DFT results

[rev-vdW-DF2//r2SCAN+rVV10] initially bare Cu(110), after adsorbing 11.2 O per nm², reaction O(g) → O(surface), 0.72 nm² cell (remark: r2SCAN+rVV10 missed its lab check; a rebuilt layer, which a real surface needn't reach; r2SCAN+rVV10's magnetism here may be an artefact): average reaction energy from zero to this coverage = -4.77 eV
[rev-vdW-DF2] solid Zn2(C10H12NO)2(Et)2 (C10H12NO has SMILES CC(C)N=c1cccccc1[O-]), molecular crystal, SG P1̄, 1 f.u./primitive cell: nearest Zn–C distance between neighboring molecules = 3.76 Å
[DD-r2SCAN] diamond cubic silicon in Fd3̄m, substitutional Ti, spin magnetic moments of 0 and 1 μB in charge states 0 and -1, respectively: ΔQ (0/-1) = 0.59 amu^½ Å, largest single-atom relaxation between charge states 0 and -1 = 0.02 Å
[r2SCAN-D4//ωB97X-D3(BJ)] reaction GeClBr₃(g) + e⁻ → GeBr₃⁺(g) + Cl(g) + 2e⁻ (remark: not checked against measurements): Eth (thermochemical, 0 K) = 11.74 eV
[LAK ΔSCF on r2SCAN geometries] a-InGaZnO₄, metal with a share of the trapped electrons at an O vacancy holding one H (charge -1; with two electrons trapped on metals) (remark: not checked against measurements; a learned potential made the glass; without the cell's charged background, about 0.2 eV higher per unit of positive charge; some sites may ionize in a larger cell; some sites aren't minima in HSE06; some sites include a lasting rearrangement of the glass; most sites are probably less stable than at charge +1): site-averaged In 3d CLS in 3-fold oxygen coordination (11 sites, site BE minus mean In BE in the defect-free film) = -0.22 eV, site-averaged In 3d CLS in 4-fold oxygen coordination (16 sites, site BE minus mean In BE in the defect-free film) = -0.50 eV, site-averaged In 3d CLS in 5-fold oxygen coordination (5 sites, site BE minus mean In BE in the defect-free film) = -0.42 eV
[a collision-limit estimate on ωB97M(2)//PBE0-D3(BJ)] gas-phase reaction Cd(NMe2) → Cd + NMe2 (remark: not checked against measurements; at the collision or kT/h limit): maximum possible log10 k∞ at 200 °C, k∞ in s⁻¹ = 13.0, maximum possible log10 k∞ at 300 °C, k∞ in s⁻¹ = 13.1
[DFT (PBEsol)] Ru in P63/mmc, jump of one solute W atom into a neighboring Ru vacancy, 2.64 Å jump with fractional vector 0.33, 0.67, 0.5 (remark: not checked against measurements): saddle-point energy relative to the initial state = 1.86 eV
[transition-state theory on RPBE//r2SCAN+rVV10] Al(111) with 3.6×10¹⁴ Cl/cm² on its terrace, etch step *AlCl2 + *Cl → AlCl3(g) (the Al is an adatom, and takes Cl from the terrace), 1.10 nm^2 surface supercell (remark: not checked against measurements; the products lie above the transition state): log10(k/s⁻¹) for barrier crossing at 25 °C = 11.2, log10(k/s⁻¹) for barrier crossing at 250 °C = 11.8, log10(k/s⁻¹) for barrier crossing at 600 °C = 12.1
[LAK on r2SCAN geometries] amorphous GaZnO_x (Ga/Zn = 1/5), Zn atom (bonded to 3 O; to 4 O without the defect; 2.14 Å from the defect) at an O vacancy holding two H (charge +2; as one H on metal and a hydroxyl; the missing O was bonded to 4 Zn; nearest metals Zn at 2.1 Å, Zn at 2.2 Å, Zn at 2.3 Å, Zn at 2.8 Å and Zn at 3.7 Å) (remark: such values missed their lab check; a learned potential made the glass): ⁶⁷Zn quadrupole coupling C_Q (eQV_zz/h) = 51.6 MHz
[RPBE//rev-vdW-DF2] surface reaction MoO₂Cl_ads → MoO₂_ads + Cl_ads on single-crystal Mo(110) (remark: this method puts whole depositions too far uphill): reaction energy with each species adsorbed separately = -0.39 eV
[r2SCAN+rVV10] isolated slab of 6 cation layers cleaved from bulk brookite TiO₂ parallel to (001), indices referred to a 9.2 × 5.4 × 5.1 Å cell, 2 O adsorbed as peroxide per 50 Å² surface cell on each side (remark: not checked against measurements): surface stress along the 5.44 Å cell edge (tensile positive) = 2.64 N/m, surface stress f⊥ (perpendicular to the 5.44 Å cell edge, positive for tension) = 4.27 N/m, magnitude of the shear component of the surface stress along the 5.44 Å axis = 0.02 N/m
[r2SCAN+rVV10] Re(0001) with 1.0×10¹⁴ F/cm² on its terrace, etch step *ReF3 + *F → ReF4(g) (the Re is an adatom, and takes F from the terrace), 1.05 nm^2 surface supercell: net Bader charge on the reacting F atom at the saddle point = -0.68 e
[DFT (LDA)] rutile TiO₂ codoped with 2 In_Ti and 2 Cl_O per 8 f.u., lowest arrangement found, stress-free, space group Imma, the ideal rutile cell's axes a ≤ b, single domain at 0 K and fixed strain (remark: the same calculation in r2SCAN+rVV10 missed its lab check; undoped rutile TiO2 comes out much too soft): mean zero-frequency dielectric permittivity ε(0) = 81.8, εa(0) = 106, εb(0) = 106, εc(0) = 32.3
[r2SCAN+rVV10//rev-vdW-DF2] CH2C(CH2)C(CH2)CH2 adsorbed on Al-terminated RuAl(100) (remark: the same calculation in rev-vdW-DF2 missed its lab check): formation energy relative to CH₄(g) and H₂(g) = 5.24 eV
[transition-state theory on rev-vdW-DF2//r2SCAN+rVV10] bare TiN(100), reaction [C2H2N3]* + MoO2Cl2 → Cl* + [C2H2N3]MoO2Cl* at a full inhibitor layer of 1,2,4-triazole (bound by triazole → C2H2N3* + ½ H2; 5.6 per nm²), 1.78 nm² cell, gas at 10 Pa (remark: not checked against measurements; from a constrained structure, not a true saddle; its electronic state is in doubt; with estimated vibrations): base-10 logarithm of the unimolecular rate constant from the adsorbed state in s⁻¹ at 400 °C = -22.3
[DFT (r2SCAN)] Cu₈Cs₃Se₆ in C2/m, r2SCAN-relaxed structure, b < c < a: vF (Fermi-surface average) = 2.45 ×10⁵ m/s